First-principles data

At the transition-state theory on optB88-vdW//r²SCAN+rVV10 level, the reaction O-H* + Hf(MeCp)2Me(OMe) → O-Hf(MeCp)2Me* + MeOH (Hf(MeCp)2Me(OMe) = methoxo(methyl)bis(methylcyclopentadienyl)hafnium) at a full inhibitor layer of bis(dimethylamino)dimethylsilane (bound by SiMe2(NMe2)2 + H* → SiC4H12N* + C2H7N; 2.1 per nm²) on non-crystalline SiO2 with 4.1 surface OH groups per square nanometer (supercell area 1.45 nm², p_gas = 10 Pa) (remark: not checked against measurements; one patch of a glass that a learned potential made; the slab has a lower form; with estimated vibrations) shows a log10(net TOF / s⁻¹) at 150 °C, without competing reactions of -11.2, a log10(net TOF / s⁻¹) at 250 °C, without competing reactions of -10.1 and a log10(net TOF / s⁻¹) at 350 °C, without competing reactions of -9.4.

At the transition-state theory on r²SCAN+rVV10 level, the reaction MoF6 → MoF5* + F* at a full inhibitor layer of aniline (bound by aniline → C6H6N* + ½ H2; 2.0 per nm²) on bare (110) face of tungsten (supercell area 1.48 nm², p_gas = 10 Pa) (remark: not checked against measurements; an unconfirmed saddle; other bonds change too; with estimated vibrations) shows a log10(net TOF / s⁻¹) at 250 °C, without competing reactions of 4.2, a log10(net TOF / s⁻¹) at 400 °C, without competing reactions of 4.1 and a log10(net TOF / s⁻¹) at 550 °C, without competing reactions of 3.8.

According to transition-state theory on optB88-vdW//r²SCAN+rVV10, the reaction HfCl4 → HfCl3* + Cl* at a full inhibitor layer of butanethiol (bound by BuSH → C4H9S* + ½ H2; 5.6 per nm²) on bare TiN(100) (1.78 nm² cell, gas at 10 Pa) (remark: not checked against measurements; from a constrained structure, not a true saddle; other bonds change too; the inhibitors move aside, over an unknown barrier; the reference layer relaxed to a lower form; the top may be a constrained point on the way into the layer; with estimated vibrations) has a log10(net TOF / s⁻¹) at 150 °C, without competing reactions of -28.3, a log10(net TOF / s⁻¹) at 250 °C, without competing reactions of -23.1 and a log10(net TOF / s⁻¹) at 350 °C, without competing reactions of -19.8.

According to transition-state theory on optB88-vdW//r²SCAN+rVV10, the reaction BuNH2 → C4H10N* + H* (by C-H scission; BuNH2 = butylamine) on bare Ru(0001) (1.01 nm² cell, gas at 10 Pa) (remark: r2SCAN+rVV10 missed its lab check on sticking probabilities; assumes that the H is carried off) has a log10(net TOF / s⁻¹) at 150 °C, without competing reactions of 4.5, a log10(net TOF / s⁻¹) at 250 °C, without competing reactions of 4.4, a log10(net TOF / s⁻¹) at 350 °C, without competing reactions of 4.4 and a log10(net TOF / s⁻¹) at 450 °C, without competing reactions of 4.3.

According to transition-state theory on ωB97M-V//r²SCAN+rVV10, the reaction N-[C3H7Cl2Si]* + Hf(NMe2)4 → N-Hf(NMe2)3* + [C3H7Cl2Si]NMe2 (Hf(NMe2)4 = tetrakis(dimethylamido)hafnium) at a full inhibitor layer of trichloro(propyl)silane (bound by Si(nPr)Cl3 + H* → SiC3H7Cl2* + HCl; 2.6 per nm²) on a-Si3N4 with an areal density of 4.3 per nm² for NH2 and 4.3 per nm² for NH (supercell area 1.16 nm², p_gas = 10 Pa) (remark: not checked against measurements; from a constrained structure, not a true saddle; its edge-sharing tetrahedra may be unusually reactive; one patch of a glass that a learned potential made; the final products' energy is unknown; the slab has a lower form; with estimated vibrations) has a log10(net TOF / s⁻¹) at 150 °C, without competing reactions of -62.5, a log10(net TOF / s⁻¹) at 250 °C, without competing reactions of -51.8 and a log10(net TOF / s⁻¹) at 350 °C, without competing reactions of -44.6.

According to transition-state theory on r²SCAN+rVV10, the reaction OH* + CF3C2H4SH → C3H4F3S* + H2O on amorphous Al2O3 with 7.2 OH per nm² (1.11 nm² cell, gas at 10 Pa) (remark: this method missed its lab check on sticking probabilities; a lower path may exist; one patch of a glass that a learned potential made; the slab has a lower form) has a log10(net TOF / s⁻¹) at 150 °C, without competing reactions of -2.0, a log10(net TOF / s⁻¹) at 250 °C, without competing reactions of -2.0, a log10(net TOF / s⁻¹) at 350 °C, without competing reactions of -2.0 and a log10(net TOF / s⁻¹) at 450 °C, without competing reactions of -1.9.

At the transition-state theory on optB88-vdW//r²SCAN+rVV10 level, the reaction O-H* + Hf(NMe2)4 → O-Hf(NMe2)3* + HNMe2 (Hf(NMe2)4 = tetrakis(dimethylamido)hafnium) at a full inhibitor layer of benzenethiol (bound by PhSH + OH* → C6H5S* + H2O; 4.2 per nm²) on non-crystalline HfO2 with 6.7 surface OH groups per square nanometer (supercell area 1.19 nm², p_gas = 10 Pa) (remark: not checked against measurements; a surface atom is drawn up, over an unknown barrier; from a constrained structure, not a true saddle; one patch of a glass that a learned potential made; other bonds change too; with estimated vibrations) shows a log10(net TOF / s⁻¹) at 150 °C, without competing reactions of -30.5, a log10(net TOF / s⁻¹) at 250 °C, without competing reactions of -25.7 and a log10(net TOF / s⁻¹) at 350 °C, without competing reactions of -22.4.

At the transition-state theory on optB88-vdW//r²SCAN+rVV10 level, the reaction Hf(OiPr)4 → C12H27HfO4* + H* (by C-H scission; Hf(OiPr)4 = tetraisopropoxohafnium) on bare Cu(111) (1.48 nm² cell, gas at 10 Pa) (remark: r2SCAN+rVV10 missed its lab check on sticking probabilities; assumes that the H is carried off; with estimated vibrations) shows a log10(net TOF / s⁻¹) at 150 °C, without competing reactions of 0.5, a log10(net TOF / s⁻¹) at 250 °C, without competing reactions of 2.5, a log10(net TOF / s⁻¹) at 350 °C, without competing reactions of 1.9 and a log10(net TOF / s⁻¹) at 450 °C, without competing reactions of 1.1.